Simulation summary

crystal & space group & case & functional & remark & result & experiment \\
\hline
ZrCo2Al & Fm-3m & on the lattice of ZrCo2Ga & DFT-PBEsol & - & magnetic moment 0.24 μB/atom & unstrained ZrCo2Al (Fm-3m): saturation moment per atom 0.152 μB (at 4.2 or 5 K) \\
Ag2CdSiS4 & I-42m & - & DFT-r2SCAN & - & volume 22.3 Å³/atom & - \\
HgP2 & P63/mmc & +2% biaxial strain in the (0001) plane & HSE06+D3 & - & lattice constant a 3.312 Å; lattice constant c 14.80 Å; density 6.203 g/cm³; mean distance to the nearest neighbour 2.608 Å; shortest distance from Hg to its first shell of neighbours 3.312 Å; longest distance from Hg to its first shell of neighbours 3.643 Å & - \\
FeRu$_3$ & Pmm2, No. 25 & - & DFT-r2SCAN & - & density of states within about 0.2 eV of the Fermi level 0.916 states/eV per atom; mean Fermi velocity 4.326 10⁵ m/s & - \\
FePdS2 & P-6m2 & - & DFT-HSE06 & - & magnetic moment 0.74 μB/atom & - \\
Sr3Al2Ge2 & Immm & -2.25% biaxial strain in the (100) plane & LAK & - & density of states within about 0.2 eV of the Fermi level 0.264 states/eV per atom & - \\
Mg$_2$Ag$_3$Cd$_3$ & P-6m2, No. 187 & -0.8% uniaxial strain along [1-100] & PET-OMAD-S (machine-learned potential) & - & volume 18.3 Å³/atom & - \\
YFeO$_3$ & P4mm, No. 99 & - & BEEF-vdW & not the ground state; doubtful: it includes the strain energy of another functional's geometry & formation energy -2.29 eV/atom & - \\
CsCu$_2$P & I4$_1$/amd, No. 141 & - & DFT-HSE06 & - & volume 30.8 Å³/atom & - \\
WMoAs2Br2 & P3m1 & +2% biaxial strain in the (0001) plane, other dimensions held & rev-vdW-DF2 & - & hole mass (harmonic mean over directions) 7.314 m_e; energy relative to the unstrained cell 9.033 meV/atom; mean in-plane stress, positive in tension 3.525 GPa & - \\
VPtGa & Cmcm, No. 63 & -4.5% uniaxial strain along [010] & DFT-HSE06 & doubtful & energy relative to the unstrained cell 24.20 meV/atom & - \\
Bi2SiN2O2 & P-3m1 & on the lattice of Bi2CN2O2 & evGW0@r2SCAN & - & onset of strong absorption (10 per μm) 2.026 eV; reflectance at 589 nm 28.61 %; refractive index at 589 nm 3.197; extinction coefficient at 589 nm 0.547; refractive index at 193 nm 2.561; extinction coefficient at 193 nm 1.577 & - \\
Pt$_5$Ni$_7$ & C222, No. 21 & - & MACE-MPA-0 (machine-learned potential) & - & elastic Debye temperature 335.5 K & - \\
PbMnWO$_6$ & P312, No. 149 & spins up-down-up-down & DFT-HSE06 & - & calculated band gap 2.07 eV & - \\
Hf$_2$Te$_3$SCl$_4$ & Cm, No. 8 & - & rev-vdW-DF2 & - & calculated band gap 0.40 eV & - \\
MnFeCo$_3$Ni$_3$ & Cccm, No. 66 & +1% biaxial strain in the (001) plane & MACE-MPA-0 (machine-learned potential) & - & volume 11.4 Å³/atom & - \\
ordered Hf$_{0.5}$Ti$_{0.5}$Rh$_3$ & P4/mmm, No. 123 & +2.4% biaxial strain in the (001) plane & PET-MAD-S 1.6 (machine-learned potential) & - & volume 14.8 Å³/atom & - \\
Ag$_6$AsPS$_8$ & Pm, No. 6 & - & DFT (LDA) & doubtful: it includes the strain energy of another functional's geometry & formation energy -0.17 eV/atom & - \\
Mg$_2$Y$_3$Sn & P-3m1, No. 164 & -2.4% biaxial strain in the (0001) plane & DFT-HSE06 & - & density of states within about 0.2 eV of the Fermi level 0.425 states/eV per atom & - \\
Ga$_3$Cu$_3$SeS$_5$ & P31m, No. 157 & - & DFT-PBEsol & - & formation energy -0.43 eV/atom & - \\
La$_6$C$_2$SnSb & Fm-3m, No. 225 & - & AM05 & - & volume 27.0 Å³/atom & - \\
Ta$_2$Ni$_3$ & P4/nmm, No. 129 & - & rSCAN & - & density of states within about 0.2 eV of the Fermi level 0.444 states/eV per atom & - \\
Rb2CoF4 & I4/mmm & spins alternating (001) planes & DFT-PBEsol & - & calculated band gap 0.00 eV & - \\
MoCl$_6$ & P-31m, No. 162 & at 2 GPa & PBEsol+DMFT & - & calculated band gap 0.94 eV & - \\